Computed values

formula & symmetry & case & method & remark & substitutional energy [eV] \\
\hline
monoclinic LuO2 & C2/m, no. 12 & titanium substituting for lutetium, 1 in 8 & optB88-vdW & doubtful: it includes the strain energy of another functional's geometry & 1.92 \\
Sr2Cu3InSn4 & P-4m2 & Li substituting for Cu (5-fold site), 1 in 12 & DFT-r2SCAN & - & -0.31 \\
hexagonal ZrO & P-62m & Ag substituting for Zr (6-fold site), 1 in 18 & DFT-PBEsol & - & 4.75 \\
orthorhombic MgZn2O3 & Amm2, no. 38 & copper substituting for zinc (site 3 of 4), 1 in 8 & DFT-HSE06 & doubtful: it includes the strain energy of another functional's geometry & 1.81 \\
cubic AuAl7 & Fm-3m, no. 225 & indium substituting for aluminum (next to 12 Al), 1 in 56 & optB88-vdW & doubtful: it includes the strain energy of another functional's geometry & 0.97 \\
InTe & Fm-3m & Ag substituting for In, 1 in 16 & SOGGA & - & 0.21 \\
rhombohedral Mo7Cr & R-3m, no. 166 & copper substituting for chromium, 1 in 4 & r²SCAN+rVV10 & doubtful & 0.58 \\
La2Cu2O5 & Pbam & Y substituting for La, 1 in 8 & DFT-r2SCAN & - & 0.15 \\
Sr2YAsO6 & R-3 & Ge substituting for As, 1 in 4 & MACE-MPA-0 (machine-learned potential) & - & -0.14 \\
rhombohedral CaMnIn4S8 & R3m, no. 160 & gallium substituting for indium (4-fold site), 1 in 8 & DFT-PBEsol & not the ground state & 0.21 \\
tetragonal LaPdIn4Ga2 & P4/mmm, no. 123 & magnesium substituting for indium, 1 in 16 & DFT-HSE06 & - & -0.39 \\
tetragonal NiCo2Se4 & I41/amd, no. 141 & antimony substituting for selenium, 1 in 16 & DFT-r2SCAN & - & 0.94 \\
In4Ga4PSb7 & Pm & Ge substituting for Ga (site 1 of 4), 1 in 8 & DFT-HSE06 & doubtful: it includes the strain energy of another functional's geometry & 1.31 \\
rhombohedral Ba5La3S8 & R-3m, no. 166 & chlorine substituting for sulfur (next to 4 Ba and 2 La), 1 in 16 & DFT-PBEsol & - & 0.47 \\
monoclinic TiAu4 & C2/m, no. 12 & lithium substituting for gold, 1 in 24 & DFT-PBEsol & - & -0.55 \\
B11 TiAg & - & tin substituting for titanium, 1 in 16 & DFT-PBEsol & - & -0.26 \\